Calculated properties

DFT-r2SCAN run on calcium bismuth tantalate (CaBi2Ta2O9) (C2/m, no. 12) finished: electric field gradient Vzz at Ca = 0.27 ×10²¹ V/m², η of the EFG at Ca = 0.22, Ca quadrupolar coupling constant CQ (absolute value) = 0.269 MHz, max. NQR freq. (Ca) = 0.057 MHz, electric field gradient Vzz at Bi = -51.2 ×10²¹ V/m², η of the EFG at Bi = 0.08
DFT-r2SCAN run on P2Si2Ti5 (Cmce, no. 64) finished: electric field gradient Vzz at Si = 1.88 ×10²¹ V/m², η of the EFG at Si = 0.29, electric field gradient Vzz at P = 1.79 ×10²¹ V/m², η of the EFG at P = 0.74
DFT-r2SCAN run on TaMo2 intermetallic (P-3m1, no. 164) finished: electric field gradient Vzz at Ta = -0.39 ×10²¹ V/m², η of the EFG at Ta = 0.00, Ta quadrupolar coupling constant CQ (absolute value) = 29.8 MHz, max. NQR freq. (Ta) = 6.39 MHz
DFT-r2SCAN run on Sr2BiCuO6 (strontium bismuth copper oxide) (C2/m, no. 12) finished: electric field gradient Vzz at Sr = -7.81 ×10²¹ V/m², η of the EFG at Sr = 0.58, Sr quadrupolar coupling constant CQ (absolute value) = 57.6 MHz, max. NQR freq. (Sr) = 9.33 MHz, electric field gradient Vzz at Bi = -36.6 ×10²¹ V/m², η of the EFG at Bi = 0.13
DFT-r2SCAN run on CsMg2O10P3 (Pbcn, no. 60) finished: electric field gradient Vzz at Cs = 6.87 ×10²¹ V/m², η of the EFG at Cs = 0.71, Cs quadrupolar coupling constant CQ (absolute value) = 0.570 MHz, max. NQR freq. (Cs) = 0.116 MHz, electric field gradient Vzz at Mg = 1.09 ×10²¹ V/m², η of the EFG at Mg = 0.25
DFT-r2SCAN run on NaCu4S4 (P-3m1) finished: electric field gradient Vzz at Na = -0.32 ×10²¹ V/m², η of the EFG at Na = 0.00, Na quadrupolar coupling constant CQ (absolute value) = 0.807 MHz, max. NQR freq. (Na) = 0.403 MHz
DFT-r2SCAN run on Y2Rh2Ga intermetallic (C2/c, no. 15) finished: electric field gradient Vzz at Y = 6.35 ×10²¹ V/m², η of the EFG at Y = 0.87, electric field gradient Vzz at Rh = -13.4 ×10²¹ V/m², η of the EFG at Rh = 0.98, electric field gradient Vzz at Ga = -5.99 ×10²¹ V/m², η of the EFG at Ga = 0.12
DFT-r2SCAN run on Ru2SnP (ruthenium tin phosphide) (Pmmn, no. 59) finished: electric field gradient Vzz at P = 2.44 ×10²¹ V/m², η of the EFG at P = 0.19
DFT-r2SCAN run on YSc2Zn6 intermetallic (P6/mmm, no. 191) finished: electric field gradient Vzz at Zn = 7.58 ×10²¹ V/m², η of the EFG at Zn = 0.19, Zn quadrupolar coupling constant CQ (absolute value) = 22.4 MHz, max. NQR freq. (Zn) = 6.66 MHz
r2SCAN+rVV10 run on Br6I2Pb3Sr (C2/m, no. 12) finished: electric field gradient Vzz at Sr = -2.15 ×10²¹ V/m², η of the EFG at Sr = 0.47, Sr quadrupolar coupling constant CQ (absolute value) = 15.9 MHz, max. NQR freq. (Sr) = 2.60 MHz, electric field gradient Vzz at I = -26.4 ×10²¹ V/m², η of the EFG at I = 0.99
DFT-r2SCAN run on Ca3PdAg intermetallic (P21/c, no. 14) finished: electric field gradient Vzz at Pd = 5.97 ×10²¹ V/m², η of the EFG at Pd = 0.74, Pd quadrupolar coupling constant CQ (absolute value) = 95.2 MHz, max. NQR freq. (Pd) = 26.3 MHz, electric field gradient Vzz at Ag = -5.23 ×10²¹ V/m², η of the EFG at Ag = 0.42
DFT-r2SCAN run on SrCrN3 (strontium chromium nitride) (P21/m, no. 11) finished: electric field gradient Vzz at Sr = 2.35 ×10²¹ V/m², η of the EFG at Sr = 0.55, Sr quadrupolar coupling constant CQ (absolute value) = 17.4 MHz, max. NQR freq. (Sr) = 2.82 MHz, electric field gradient Vzz at Cr = -0.42 ×10²¹ V/m², η of the EFG at Cr = 0.63